Formula & Space group & System & experiment & Theory & Remark & Result \\
\hline
tetragonal Cd$_2$ZnS$_3$ & I$\bar{4}$m2 & - & - & HSEsol & - & theoretical band-gap energy 2.20 eV \\
trigonal Ga$_3$AlAs$_4$(11$\bar{2}$0) & P3m1 & 6.1 Å film & Ga0.75Al0.25As (alloy, F-43m): band gap 1.81 eV (film, 300 K, direct, reflectivity) & PBE0@PBE & - & theoretical band-gap energy 2.17 eV \\
monoclinic WMo$_2$S$_6$ & Cm & atomically thin sheet, 1 layer & - & DFT-LDA & - & valence band maximum below the vacuum level 6.09 eV \\
monoclinic GeSi$_2$N$_4$(010) & P2$_1$/m & 7.4 Å film & - & optB88-vdW & doubtful: it includes the strain energy of another functional's geometry & γ$_{surf}$ 2.69 J/m2 \\
tetragonal HfO$_2$(100) & P4$_2$/nmc & 9.0 Å film & bulk HfO2 (phase not stated): smallest direct gap 5.9 eV & HSEsol & - & theoretical E$_g$ (direct) 4.702 eV \\
In$_2$SeS & - & As dopant on a Se site in a sheet, 1 in 8 & - & HSE06 hybrid DFT & - & valence band maximum below the vacuum level 6.36 eV \\
InGaN2 & P3m1 & (11-20) surface, 8.4 Å film & - & PBE+D3(BJ) & - & valence band maximum below the vacuum level 5.26 eV \\
Rh & - & slab cut parallel to the (001) plane, about 12 Å thick & - & DFT (PBE) & - & density of states within about 0.2 eV of the Fermi energy 1.530 states/eV per atom \\